Simulation summary

PBEsol gives tungsten molybdenum oxide (W3MoO12) (space group No. 99) (at 8 GPa) (remark: doubtful) a mean nearest-neighbour distance of 1.803 Å and a minimum distance from Mo to its nearest neighbors of 1.702 Å.

PBEsol gives Ge4Sn (space group I-4m2) a volume of 25 A^3/atom.

PBEsol gives TlGaPAs (space group I-4m2) a formation energy from the elements of 0.0 eV per atom.

PBE predicts that indium gallium aluminum oxide (In2GaAlO6) (space group No. 8) (remark: without LO-TO splitting) has a maximum zone-center phonon frequency (no LO-TO splitting) of 691 cm-1.

r2SCAN+D3(BJ) gives demicheleite-(Cl) (BiSCl) (space group No. 62) a longest Cl–X distance (X = first-shell neighbor) of 2.908 Å.

r2SCAN+rVV10 gives hafnium molybdenum nitride (HfMoN2) (space group No. 187) (+0.5% biaxial strain in the (11-20) plane) a calculated E_gap of 0.0 eV.

rev-vdW-DF2 predicts that Mg2Pb3S4Se (space group Imm2) (+3% biaxial strain in the (001) plane) has an electron effective mass m* of 0.23 m_0.

PBEsol predicts that CaSeO4 (space group No. 180) has a ρ of 3.129 g/cm³, a mean nearest-neighbour distance of 1.770 Å, a cell length a of 7.151 Å and a unit-cell edge length c of 6.580 Å. Experiment gives CaSeO4 (tetragonal, I41/a) a density of 3.93 g/cm³.

GW (G0W0@PBE) predicts that CSnO4 (space group No. 5) has a calculated minimum direct band gap of 3.274 eV.

PBEsol predicts that HfSi4C5 (space group R3m) has a volume of 11 A^3/atom.

r²SCAN gives Al5P4As (space group No. 82) (remark: doubtful) an electron effective mass m* of 0.32 m_0.

PBEsol predicts that ZnPbPSb (space group No. 24) has a formation energy from the elements of 0.1 eV per atom.